Calculated properties

## AuBaLaS2Se in Cmcm, point defect V_{Au}
r²SCAN+rVV10 with HSE06 band edges results
remark: further charges may be stable
unpaired-spin count for q = 0: 1
unpaired-spin count for q = -1: 0.00

## LaO12Y7 in C2/c, point defect Ni_{Y}, Wyckoff position 8f (0.22, 0.25, 0.72)
r²SCAN with HSE06 band edges results
unpaired-spin count for q = +3: 0.00
unpaired-spin count for q = +2: 1
unpaired-spin count for q = +1: 2
unpaired-spin count for q = 0: 1
unpaired-spin count for q = -1: 2
unpaired-spin count for q = -2: 1

## MgCdSe2 in P-4m2, In on Cd's site
r²SCAN+rVV10 with HSE06 band edges results
remark: further charges may be stable
unpaired-spin count for q = +1: 0.00
unpaired-spin count for q = 0: 1

## LaO6Y3 in C2, point defect Cl_{O}, 4c site (0.16, 0.41, 0.02)
r²SCAN with HSE06 band edges results
remark: further charges may be stable
unpaired-spin count for q = +1: 0.00
unpaired-spin count for q = 0: 1

## ordered Mg0.5Zn0.5S in P-4m2, point defect V_{Mg}
r²SCAN with HSE06 band edges results
remark: further charges may be stable
unpaired-spin count for q = +3: 1
unpaired-spin count for q = +2: 0.00
unpaired-spin count for q = 0: 0.00
unpaired-spin count for q = -1: 1
unpaired-spin count for q = -2: 0.00

## 2H-S2W, point defect H_{i}
r²SCAN+rVV10 with HSE06 band edges results
unpaired-spin count for q = +1: 0.00
unpaired-spin count for q = 0: 1

## MgCd3Te4 in Amm2, Te on Cd's site, site 2a at 0 0 0.5
r²SCAN+rVV10 with HSE06 band edges results
unpaired-spin count for q = +2: 0.00
unpaired-spin count for q = +1: 1
unpaired-spin count for q = 0: 0.00
unpaired-spin count for q = -1: 1
unpaired-spin count for q = -2: 0.00

## GeMg2N4Sn in Pmn21, point defect V_{Ge}
r²SCAN with HSE06 band edges results
unpaired-spin count for q = +4: 0.00
unpaired-spin count for q = +3: 1
unpaired-spin count for q = +2: 0.00
unpaired-spin count for q = +1: 1
unpaired-spin count for q = 0: 0.00

## BaF7Ta in Pa-3, point defect S_{F}, Wyckoff 24d, x = 0.05, y = 0.12, z = 0.26
r²SCAN with HSE06 band edges results
remark: further charges may be stable
unpaired-spin count for q = +3: 0.00
unpaired-spin count for q = +1: 0.00
unpaired-spin count for q = 0: 1
unpaired-spin count for q = -1: 0.00

## Ag2AlBS4 in I-4, point defect S_{Al}
r²SCAN with HSE06 band edges results
remark: further charges may be stable
unpaired-spin count for q = +2: 1
unpaired-spin count for q = +1: 0.00
unpaired-spin count for q = 0: 1
unpaired-spin count for q = -1: 0.00
unpaired-spin count for q = -3: 0.00

## Ba4TiSb4 in P42/nmc, Al on Ti's site
r²SCAN+rVV10 with HSE06 band edges results
remark: further charges may be stable
unpaired-spin count for q = 0: 1
unpaired-spin count for q = -1: 0.00

## BaMo3O10 in P21/c, point defect V_{O}, 4e Wyckoff site, (x, y, z) = (0.11, 0.61, 0.66)
r²SCAN with HSE06 band edges results
remark: further charges may be stable
unpaired-spin count for q = +2: 0.00
unpaired-spin count for q = +1: 1

## spinel O4Sc2Zn, point defect O_{i}
r²SCAN with HSE06 band edges results
remark: further charges may be stable
unpaired-spin count for q = +1: 1
unpaired-spin count for q = 0: 0.00
unpaired-spin count for q = -2: 0.00

## fergusonite YNbO4 in C2/c, interstitial O
r²SCAN with HSE06 band edges results
unpaired-spin count for q = +2: 0.00
unpaired-spin count for q = +1: 1
unpaired-spin count for q = 0: 0.00
unpaired-spin count for q = -2: 0.00

## ordered Sc0.25Al0.75N in Cm, point defect Mg_{Al}, Wyckoff position 2a (0.24, 0, 0.9)
r²SCAN with HSE06 band edges results
unpaired-spin count for q = 0: 1
unpaired-spin count for q = -1: 0.00

## Ba3Ti2O7 in Fmm2, Ti vacancy
r²SCAN with HSE06 band edges results
remark: further charges may be stable
unpaired-spin count for q = +2: 0.00
unpaired-spin count for q = 0: 0.00
unpaired-spin count for q = -3: 1
unpaired-spin count for q = -4: 0.00

## α-FeP4, point defect Ge_{P}, 4e Wyckoff site, (x, y, z) = (0.07, 0.72, 0.86)
r²SCAN with HSE06 band edges results
unpaired-spin count for q = 0: 1
unpaired-spin count for q = -1: 0.00

## C12H12CdCl2N2O2 in P-1, point defect V_{C}, 2i position, fractional coordinates 0.41, 0.83, 0.52
r²SCAN+rVV10 with HSE06 band edges results
unpaired-spin count for q = +1: 1
unpaired-spin count for q = 0: 0.00

## ScVO4 in Cmcm, interstitial V
r²SCAN with HSE06 band edges results
unpaired-spin count for q = +4: 1
unpaired-spin count for q = +3: 2
unpaired-spin count for q = +2: 3
unpaired-spin count for q = +1: 4
unpaired-spin count for q = -1: 4

## La2O2Se in P-3m1, point defect V_{O}
r²SCAN with HSE06 band edges results
remark: further charges may be stable
unpaired-spin count for q = +2: 0.00
unpaired-spin count for q = +1: 1
unpaired-spin count for q = 0: 0.00

## rhombohedral Bi2Te3 in R-3m, point defect Cr_{Bi}
r²SCAN+rVV10 with HSE06 band edges results
unpaired-spin count for q = 0: 3
unpaired-spin count for q = -1: 4

## Ag3BO3 in R-3c, Cd on Ag's site
r²SCAN with HSE06 band edges results
unpaired-spin count for q = +1: 0.00
unpaired-spin count for q = 0: 1
unpaired-spin count for q = -1: 0.00

## SrTiO3 in R-3c, interstitial Ti
r²SCAN with HSE06 band edges results
remark: further charges may be stable; By its imaginary polar vibration the perfect crystal would distort at 0 K, and these numbers are for the undistorted form
unpaired-spin count for q = +4: 0.00
unpaired-spin count for q = +3: 1

## Mg2P4SiSn in I-4, point defect Li_{Mg}, 2c site (0, 0.5, 0.25)
r²SCAN with HSE06 band edges results
remark: further charges may be stable
unpaired-spin count for q = 0: 1
unpaired-spin count for q = -1: 0.00

## Ba2InTaO6 in Fm-3m, K on Ba's site
r²SCAN with HSE06 band edges results
unpaired-spin count for q = +1: 0.00
unpaired-spin count for q = 0: 1
unpaired-spin count for q = -1: 0.00

## Ga4Sb2SeSn in I-42m, point defect V_{Sn}
r²SCAN+rVV10 with HSE06 band edges results
unpaired-spin count for q = 0: 0.00
unpaired-spin count for q = -1: 1
unpaired-spin count for q = -2: 0.00

## BeGeN2 in Pna21, point defect Be_{Ge}
r²SCAN with HSE06 band edges results
remark: further charges may be stable
unpaired-spin count for q = -1: 1
unpaired-spin count for q = -2: 0.00

## AgGaSiS4 in I-4, Si on Ga's site
r²SCAN with HSE06 band edges results
unpaired-spin count for q = +1: 0.00
unpaired-spin count for q = 0: 1
unpaired-spin count for q = -1: 0.00

## AlIn2Sb3 in I-4m2, point defect Mn_{In}
r²SCAN+rVV10 with HSE06 band edges results
unpaired-spin count for q = 0: 4
unpaired-spin count for q = -1: 5

## AsInSe3 in C2/m, point defect Se_{As}
r²SCAN+rVV10 with HSE06 band edges results
remark: further charges may be stable
unpaired-spin count for q = 0: 1
unpaired-spin count for q = -1: 0.00

## BaCaMgPSb in Cmc21, point defect V_{Mg}
r²SCAN+rVV10 with HSE06 band edges results
remark: further charges may be stable
unpaired-spin count for q = +3: 1
unpaired-spin count for q = +2: 0.00
unpaired-spin count for q = -2: 0.00

## BaGeO3 in P212121, Al on Ge's site
r²SCAN with HSE06 band edges results
unpaired-spin count for q = +1: 0.00
unpaired-spin count for q = 0: 1
unpaired-spin count for q = -1: 0.00